First-principles data

We ran PBEsol on Cu₃GeO₄ in Pc, #7 (on the lattice of SnCu3O4) and found that its total magnetic moment per atom is 0.11 μB per atom.